Calculated properties

DFT-LDA gives PdAg (#227) a volume of 15.0 Å³/atom. r2SCAN meta-GGA predicts that Be2PN3 (Cmc21) has a longest distance from P to its first shell of neighbours of 1.701 Å. r2SCAN meta-GGA gives ZnInGaTe2S2 (#1) a calculated band gap of 1.54 eV. RPA@r2SCAN gives MgRhPtAu (#47) a formation energy of -0.35 eV/atom. GGA-PBEsol predicts that Rb2KTlBr4 (#10) has a lowest optical phonon at the zone centre (negative if imaginary) of 28.92 cm⁻¹, a mean electronic relative permittivity of 3.072 and a long-wavelength refractive index (mean over directions) of 1.753. GGA-PBEsol predicts that Ti2Au2C (#166) has a formation energy of -0.61 eV/atom. SevenNet-l3i5 (machine-learned potential) predicts that MgY2S3 (#164) has a volume of 20.6 Å³/atom. GGA-PBEsol predicts that InGa5Al2Sb8 (R3m) (remark: without LO-TO splitting) has a highest zone-center phonon of 319 cm-1. r2SCAN+SOC predicts that Rb2LiBi (Cmcm) has an electron effective mass of 0.12 m_e. GGA-PBEsol gives Y2BC3 (#44) a density of states within about 0.4 eV of the Fermi level of 0.250 states/eV per atom and a highest zone-centre vibration of the computed cell of 872.2 cm⁻¹. PET-OMat-S (machine-learned potential) predicts that CaHgBr2 (#166) has a formation energy of -1.63 eV/atom. PET-OMAD-S+D3(BJ) (machine-learned potential) gives K2Na2Cu4TeSe3 (#8) a bulk modulus of 45 GPa. r2SCAN meta-GGA gives θ-MnN (#139) (-1.5% uniaxial strain along [110]) a magnetic moment of 0.00 μB/atom. HSE06 hybrid DFT gives K4AuBr2Cl (#10) a calculated band gap of 3.81 eV. DFT-LDA predicts that MoF5 (C2/c) has a formation energy of -2.71 eV/atom. Experimentally, MoF5 (C2/m) has a formation enthalpy of -2.392 eV/atom. GGA-PBEsol predicts that Pd4AuIn (#12) (at 9 GPa) has a lowest optical phonon at the zone centre (negative if imaginary) of 109.1 cm⁻¹. r2SCAN meta-GGA predicts that ScLu2AlO6 (#12) has an electron effective mass of 0.61 m_e. GGA-PBEsol gives CsKRb2Mg4As4 (#107) a formation energy of -0.67 eV/atom. rVV10 gives Hf3ZrSe6Te2 (#10) a density of states within about 0.4 eV of the Fermi level of 0.201 states/eV per atom, a shear modulus (Hill average) of 21.02 GPa, a Young's modulus (Hill average) of 51.82 GPa and a Poisson's ratio (Hill average) of 0.233. r2SCAN meta-GGA gives Al5N4P (#44) a volume of 12.0 Å³/atom. PET-MAD-S 1.6 (machine-learned potential) gives NaYSeTe (I212121) (+0.8% biaxial strain in the (001) plane) an energy relative to the unstrained cell of 0.805 meV/atom and a mean in-plane stress, positive in tension of 0.492 GPa. PET-MAD-S 1.6 (machine-learned potential) gives ZrCu2Zn (#225) a formation energy of -0.26 eV/atom. r2SCAN meta-GGA gives SrPdAg4 (#187) (-1% biaxial strain in the (10-10) plane) a volume of 20.6 Å³/atom. PET-OMat-S+D3(BJ) (machine-learned potential) gives NdTeF (#67) a volume of 21.9 Å³/atom. GGA-PBEsol predicts that MgBe2Se3 (#9) has a bulk modulus of 66 GPa. DSH gives ScIn2N3 (#44) a calculated band gap of 2.33 eV. PBEsol+SOC gives ZnCdAt4 (#82) (1 + 1 superlattice) (remark: doubtful: it includes the strain energy of another functional's geometry) a formation energy of -0.27 eV/atom. r2SCANh gives Mg3MnO4 (#221) a calculated band gap of 3.33 eV. HSE06 hybrid DFT gives Ga2In5P7 (#44) a formation energy of -0.37 eV/atom. HSE06 hybrid DFT predicts that Sr6SiGeO2 (#44) (at 2 GPa) has a volume of 24.7 Å³/atom. GGA-PBEsol gives Mg3Mn2HgSe6 (#156) (on the lattice of Mg3Mn2HgS6) (remark: without LO-TO splitting) a highest zone-center phonon of 349 cm-1. GGA-PBEsol gives ZrPtPdZn (I-4m2) a bulk modulus of 181 GPa.